Computed values

diamond cubic elemental silicon, Al_{Si}–Cr_{i} pair, charge +1, spin 2, about Cs symmetry, nucleus: Si with 4 Si at 2.33 to 2.36 Å, 4.86 Å from the atom with the most spin, mean of 2 alike; r2SCAN on HSE06 geometries (remark: the isotropic part lacks core polarization); isotropic ²⁹Si hyperfine parameter A_iso -6.03 MHz; b(²⁹Si) (A∥ = a + 2b) -0.36 MHz